First-principles data

* a-HfO2, reaction Hf-O + H2O → Hf-OH + H-O of one molecule with one Hf-O bond, at one 2.2 Å bond picked as typical, with the attacked Hf bonded to 6 O, and the leaving O to 4 Hf at angles of 99°, 102° and 105° to the bond, with the molecule beside it, before it reacts: r2SCAN+rVV10 (remark: a learned potential made the glass; other bonds change too) Bader effective charge of the Hf being attacked 2.63 e, partial charge (Bader) on the leaving O -1.35 e, Bader effective charge of the O atom originating from the molecule -1.33 e, partial charge (Bader) on the transferred H 0.67 e
* a-Hf2Si2O5N2, reaction Hf-O + H2O → Hf-OH + H-O of one molecule with one Hf-O bond, at one 2.02 Å bond picked for a low transition state, with the attacked Hf bonded to 3 O and 2 N, and the leaving O to 3 Hf at angles of 122° and 133° to the bond, before the molecule comes: r2SCAN+rVV10 (remark: a learned potential made the glass) Bader effective charge of the Hf being attacked 2.48 e, partial charge (Bader) on the leaving O -1.33 e